Simulation summary

r²SCAN run on Ca3Au2Sn (P4/mmm) finished: Vzz at the Au nucleus = 7.99 ×10²¹ V/m², EFG asymmetry (Au) = 0.00, absolute value of the nuclear quadrupole coupling constant of gold = 106 MHz, highest NQR transition frequency for Au = 52.8 MHz
r²SCAN + spin-orbit coupling run on Ti₂CoB₂ (Cmmm) finished: magnetic anisotropy energy density = 0.054 MJ/m³, magnetic anisotropy energy (MAE) = 0.018 meV per magnetic atom, μ₀H_a = 0.54 T, dimensionless magnetic hardness (κ) = 1.04, theoretical (BH)_max = 12 kJ/m³
r²SCAN + spin-orbit coupling run on NiPt3Ga (Cmcm) finished: orbital magnetic moment of nickel with spins along the b axis = 0.016 μB, orbital moment of Ni for c-axis magnetisation = 0.012 μB
r²SCAN run on Ba₅Pt₂Au₂ (Cmce) finished: Vzz at the Pt nucleus = -15.7 ×10²¹ V/m², EFG asymmetry (Pt) = 0.32, Vzz at the Au nucleus = -7.52 ×10²¹ V/m², EFG asymmetry (Au) = 0.27, absolute value of the nuclear quadrupole coupling constant of gold = 99.4 MHz, highest NQR transition frequency for Au = 50.3 MHz
r²SCAN with HSE06 band edges run on Ba₂NH (R3̄m), point defect Y_Ba, in the growth that favours it most (remark: further charges may be stable) finished: ΔHf (EF = E_VBM + Eg/2) = 0.35 eV
r²SCAN run on Sc₂Rh₅Ir (Pbam), Mössbauer signal from 193Ir nuclei finished: Ir quadrupole splitting = -1.68 mm/s, Vzz at the Ir nucleus = -10.9 ×10²¹ V/m², EFG asymmetry (Ir) = 0.06
r²SCAN with HSE06 band edges run on tetragonal SrHfO₃, point defect Nb_Hf, in the growth that favours it most (remark: further charges may be stable; The perfect crystal gains by a distortion that a defect or a carrier set off in another calculation, so it is probably unstable at 0 K, and these numbers are for the undistorted form) finished: formation energy in the +1 charge state with the Fermi level at the valence band maximum = -3.96 eV, formation energy in the 0 charge state with the Fermi level at the valence band maximum = 0.52 eV, formation energy in the -1 charge state with the Fermi level at the valence band maximum = 5.39 eV, formation energy in the -2 charge state with the Fermi level at the valence band maximum = 10.79 eV
r²SCAN run on Ba₃In₂O₆ (I4/mmm) finished: ∂Pa/∂T at constant strain at 300 K = 3.7 MPa/K, thermal pressure coefficient along the b axis at 300 K = 3.7 MPa/K, c-axis thermal pressure coefficient at 300 K = 4.2 MPa/K
r²SCAN run on NbIrGa (P6̄m2) finished: Vzz at the Ir nucleus = 11.8 ×10²¹ V/m², EFG asymmetry (Ir) = 0.00
r²SCAN + spin-orbit coupling run on Cr₃NiB₂ (Fmm2) finished: magnetic anisotropy energy density = 0.26 MJ/m³, magnetic anisotropy energy (MAE) = 0.030 meV per magnetic atom
r²SCAN + spin-orbit coupling run on Ba₂OTe (P4/nmm), valence-band holes finished: highest power factor normalised by the relaxation time at 300 K with a Seebeck coefficient of magnitude no less than 100 microvolts per K = 12 ×10¹⁰ W/(m K² s)
r²SCAN+rVV10 run on tetragonal NbAs(001) on a cubic Nb₃Al₂C(100) substrate (remark: the work of separation and contact potential missed their lab checks) finished: work per unit area to separate the interface into two free surfaces = 2.57 J m-2, Φ(film) − Φ(substrate) = 0.49 eV
r²SCAN + spin-orbit coupling run on Ba₂CdAs₂ (Cmc2₁), valence-band holes (remark: The undoped crystal's own electrons and holes change the coefficient by 10 μV/K or more up to 10¹⁸ per cm³ at 900 K, and the second set's often at heavier doping and lower temperature too. Those values hang on the gap, and on giving electrons and holes the same relaxation time. r2SCAN usually makes a gap too narrow. HSE06 gives these bands a gap of 1.03 eV) finished: maximum PF/τ at 600 K = 15 ×10¹⁰ W/(m K² s)
r²SCAN + spin-orbit coupling run on Li₅CrCl₈ (Cmmm) finished: mL(Cr) with spins along the a direction = -0.016 μB, orbital magnetic moment of chromium with spins along the b axis = -0.015 μB
r²SCAN run on Rb₂K₆Au₂O (P3̄1m), Mössbauer signal from 197Au nuclei finished: Au quadrupole splitting = -0.57 mm/s, Vzz at the Au nucleus = -5.39 ×10²¹ V/m², EFG asymmetry (Au) = 0.00
r²SCAN run on Lu₂Ru₂O₇ (Fd3̄m), point defect Vac_Ru⁰, Ru-rich (remark: ends as Lu on Ru's site beside a vacancy of Lu) finished: change in net magnetisation = 2 μB